Within LAK on r2SCAN geometries, an O atom (bonded to 2 In and 2 Ga; 2.11 Å from the defect) at an O vacancy holding two H (charge 0; as two H on metals; the missing O was bonded to 3 Ga; nearest metals Ga at 1.6 Å, Ga at 2.1 Å, Ga at 2.8 Å, Ga at 2.9 Å and Zn at 3.3 Å) in a-InGaZnO4 model prepared by cooling at 3 K/ps (remark: such values missed their lab check; a learned potential made the glass; includes a lasting rearrangement of the glass) is found to have a NQCC C_Q for ¹⁷O of -2.14 MHz.